1. Ca1 Cu1 La2 (No. 166): r2SCAN+rVV10 DOS within ~0.2 eV of E_F 1.342 states/eV per atom, Fermi velocity averaged over the Fermi surface 2.095 10⁵ m/s
2. Ag1 Au1 Zr2 (No. 139), constrained to the Zr2AuZn lattice: DFT (LDA) DOS within ~0.2 eV of E_F 0.931 states/eV per atom, Fermi velocity averaged over the Fermi surface 5.459 10⁵ m/s
3. Sc3ZnN (Pm-3m): DFT-HSE06 DOS within ~0.2 eV of E_F 0.179 states/eV per atom, G_VRH 94.23 GPa, polycrystalline Young's modulus (Hill) 221.4 GPa, elastic modulus C11 233.9 GPa, elastic modulus C12 53.31 GPa, elastic modulus C44 96.96 GPa
4. AlGa (R-3m): DFT (LDA) DOS within ~0.2 eV of E_F 0.382 states/eV per atom, Fermi velocity averaged over the Fermi surface 14.48 10⁵ m/s
5. dititanium carbide (Ti2C) (No. 136): DFT-PBEsol DOS within ~0.2 eV of E_F 0.675 states/eV per atom, free-carrier plasma energy averaged over all directions 3.829 eV, basal-plane Drude plasma energy ħω_p 3.625 eV, c-axis Drude plasma frequency 4.208 eV, ρ_0λ averaged over transport directions 11.19 10⁻¹⁶ Ω m², bulk resistivity × MFP, basal plane 12.57 10⁻¹⁶ Ω m²
6. Al1 B1 Ga2 Sb4 (No. 156), +2% isotropic strain within the (0001) plane: rev-vdW-DF2 DOS within ~0.2 eV of E_F 0.060 states/eV per atom, total energy per atom referenced to zero strain 8.099 meV atom⁻¹, average in-plane stress (tensile positive) 2.235 GPa
7. Al3 Ba1 Pt1 (No. 107): optPBE-vdW DOS within ~0.2 eV of E_F 0.521 states/eV per atom
8. As1 Cu1 Zn2 (No. 225): DFT-PBEsol DOS within ~0.2 eV of E_F 0.222 states/eV per atom, Fermi velocity averaged over the Fermi surface 8.207 10⁵ m/s, free-carrier plasma energy averaged over all directions 5.805 eV, ρ_0λ averaged over transport directions 14.84 10⁻¹⁶ Ω m²
9. Y3Ru2Au (P4/mmm), +3% uniaxial strain along [100], other dimensions held: DFT-HSE06 DOS within ~0.2 eV of E_F 0.437 states/eV per atom
10. BaMgGe (P4/nmm): DFT-r2SCAN DOS within ~0.2 eV of E_F 0.084 states/eV per atom
11. Pb4CGe3 (P-4m2), +3% biaxial strain in the (001) plane, other dimensions held: HSEsol DOS within ~0.2 eV of E_F 0.234 states/eV per atom, total energy per atom referenced to zero strain 17.73 meV atom⁻¹, average in-plane stress (tensile positive) 3.216 GPa
12. Ca3 Pt4 Zn1 (No. 139): DFT-PBEsol DOS within ~0.2 eV of E_F 0.302 states/eV per atom, G_VRH 28.57 GPa, polycrystalline Young's modulus (Hill) 78.37 GPa, elastic modulus C11 134.5 GPa, elastic modulus C12 64.47 GPa, elastic modulus C13 97.73 GPa
13. B6 Ta1 W2 (No. 166): DFT-HSE06 DOS within ~0.2 eV of E_F 0.243 states/eV per atom
14. HfTiGeSi3 (C2): DFT-HSE06 DOS within ~0.2 eV of E_F 0.276 states/eV per atom
15. Al1 C2 Mo4 Sn1 (No. 187), constrained to the Nb4AlSnC2 lattice: DFT-HSE06 DOS within ~0.2 eV of E_F 0.568 states/eV per atom
16. Al5 Ta1 (No. 38): DFT-HSE06 DOS within ~0.2 eV of E_F 0.317 states/eV per atom
17. Au1 Y1 (No. 63): rMS-RPBEl DOS within ~0.2 eV of E_F 0.716 states/eV per atom, Fermi velocity averaged over the Fermi surface 3.887 10⁵ m/s
18. C1 Ni3 Pd1 (No. 221): DFT-r2SCAN DOS within ~0.2 eV of E_F 1.164 states/eV per atom
19. YNiSb (P63/mmc): DFT-HSE06 (remark: doubtful: the k-mesh, or the interpolation on it, may be too coarse) DOS within ~0.2 eV of E_F 0.318 states/eV per atom
20. C1 N1 Nb2 (No. 51): DFT-HSE06 DOS within ~0.2 eV of E_F 0.366 states/eV per atom
21. ZnInSn (P4/nmm), on the lattice of ZnInGa: DFT-PBEsol DOS within ~0.2 eV of E_F 0.380 states/eV per atom
22. Ca2 P1 Sb2 (No. 71): r2SCAN+SOC DOS within ~0.2 eV of E_F 0.243 states/eV per atom
23. Ga1 Hf3 Zn2 (No. 164): BEEF-vdW DOS within ~0.2 eV of E_F 0.668 states/eV per atom
24. Mn3Pb (Fm-3m): vdW-DF-cx (remark: not the ground state) DOS within ~0.2 eV of E_F 1.391 states/eV per atom, Fermi velocity averaged over the Fermi surface 2.145 10⁵ m/s, spin polarization P close to the Fermi level -56.12 %, maximum spin magnetic moment on a single atom 3.536 μ_B